Na2CaAu2 (space group P42/mnm); r2SCAN meta-GGA; ρph(300 K) along the best-conducting direction (r2SCAN) 27.53 μΩ cm; maximum-to-minimum directional resistivity ratio from the r²SCAN functional 1.08; phonon-limited resistivity at 77 K from the Ziman formula (r2SCAN) 6.38 μΩ cm; phonon-limited (1/ρ)(dρ/dT) at T = 300 K from r2SCAN 0.342 % per K; Drude momentum relaxation time at T = 300 K calculated with r²SCAN 19.3 fs; plasma energy ħω_p (r2SCAN) 2.96 eV
AlCuLi₂ (space group F-43m); r2SCAN meta-GGA; ρph(300 K) along the best-conducting direction (r2SCAN) 6.33 μΩ cm; maximum-to-minimum directional resistivity ratio from the r²SCAN functional 1.00; phonon-limited resistivity at 77 K from the Ziman formula (r2SCAN) 0.73 μΩ cm; phonon-limited (1/ρ)(dρ/dT) at T = 300 K from r2SCAN 0.397 % per K; Drude momentum relaxation time at T = 300 K calculated with r²SCAN 12.3 fs; plasma energy ħω_p (r2SCAN) 7.93 eV
Mg₃N₇Zr₄ (space group R3); r2SCAN meta-GGA; ρph(300 K) along the best-conducting direction (r2SCAN) 37.83 μΩ cm; maximum-to-minimum directional resistivity ratio from the r²SCAN functional 1.37; phonon-limited resistivity at 77 K from the Ziman formula (r2SCAN) 2.49 μΩ cm; temperature coefficient of the phonon-limited resistivity at 300 K 0.480 % per K; Drude momentum relaxation time at T = 300 K calculated with r²SCAN 12.9 fs; plasma energy ħω_p (r2SCAN) 3.02 eV
Ti8N7 (space group Fm-3m); r2SCAN meta-GGA; ρph(300 K) along the best-conducting direction (r2SCAN) 51.17 μΩ cm; maximum-to-minimum directional resistivity ratio from the r²SCAN functional 1.00; phonon-limited electrical resistivity at 77 K from the Ziman formula 3.53 μΩ cm; phonon-limited (1/ρ)(dρ/dT) at T = 300 K from r2SCAN 0.449 % per K; Drude momentum relaxation time at T = 300 K calculated with r²SCAN 5.4 fs; plasma energy ħω_p (r2SCAN) 4.23 eV